Computed values

Crystal  Space group  Case  Theory  Calculated E$_{gap}$ [eV]
orthorhombic Ag$_2$SnSSe$_2$  No. 36  -  HSE06  0.89
tetragonal ZrIr$_2$In(1 0 0)  No. 139  8.6 Å thick layer  HSE06  0.00
tetragonal Ti$_4$IrAu(1 1 0)  No. 123  8.6 Å thick layer  HSE06  0.00
triclinic In$_2$Al$_3$GaP$_3$As$_3$  No. 1  -  PBE0  2.32
monoclinic Sc$_5$SnTe$_5$(1 0 0)  No. 12  6.1 Å thick layer  r2SCAN  0.00
orthorhombic ZnGaSnSb$_3$(0 1 0)  No. 44  8.9 Å thick layer  HSE06  0.47
cubic Ta$_2$WMn  No. 225  -  HISS  0.00
orthorhombic Zr$_4$Ru$_3$Rh  No. 38  -  HSE06  0.00
rhombohedral Ti$_8$Ta$_6$Al(10$\bar{1}$1)  No. 148  11.8 Å thick layer  HISS  0.00
tetragonal Ti$_3$MoNi$_2$  No. 123  -  r2SCAN+rVV10  0.00
rhombohedral Hf$_2$C  No. 166  -  HSE06  0.00
rhombohedral NbWPtAl$_3$  No. 160  -  HSE06  0.00
trigonal Ag$_3$Cu$_2$Al$_3$(11$\bar{2}$0)  No. 156  7.1 Å thick layer  MS-B86bl  0.00
orthorhombic ZrNiGe(0 1 0)  No. 62  5.8 Å thick layer  HSE06  0.00
PtAg8  I4/mmm  (001) surface, 4.0 Å film  r2SCAN  0.00
tetragonal MgAg$_2$TiS$_4$(1 0 0)  No. 82  14.1 Å thick layer  HSE06  2.21
trigonal Fe$_2$Co$_3$Ga(10$\bar{1}$0)  No. 164  6.9 Å thick layer  r2SCAN+rVV10  0.00
Y2Rh2Zn  C2/c  -  r2SCAN+rVV10  0.00
Cs3K3Te2SSe3  R3  -  DD-RSH-CAM  2.68
tetragonal ordered Ga$_{0.2}$Al$_{0.8}$As$_{0.6}$Sb$_{0.4}$  No. 119  -  HSE06  1.53
ZrTi3Nb3  -  (001) film, about 15 Å thick (on the ordered crystal's own axes), with Hf for the outermost Zr  HSE06  0.00
Ba3MgGe2  Ibam  (010) surface, 7.7 Å film  HSE12+SOC  0.40
orthorhombic Hf$_2$ScPdCu$_2$Zn$_3$  No. 38  -  optB86b-vdW  0.00
monoclinic Sr$_2$CaPbSe$_4$  No. 10  -  r2SCAN  2.63
tetragonal Rh$_5$Pt$_3$(1 1 0)  No. 123  5.7 Å thick layer  HSE06  0.00
orthorhombic BaMgAg(0 0 1)  No. 62  17.9 Å thick layer  HSE06  0.00
monoclinic ordered MoS$_{0.5}$SeTe$_{0.5}$  No. 8  two-dimensional crystal, 1 monolayer  HSE06+D3  1.90
In3Ga2AsSb4  Cm  -  HISS  0.59
tetragonal Sr$_2$Ca$_2$Bi$_2$S  No. 139  -  HSE06  1.20
monoclinic In$_5$Sn$_6$  No. 12  -  HSE06  0.00
rhombohedral ordered In$_{0.4}$Al$_{0.6}$P$_{0.6}$Sb$_{0.4}$  No. 160  -  LDA  0.00
Ti2N2S  Cmc21  -  HSE06  2.14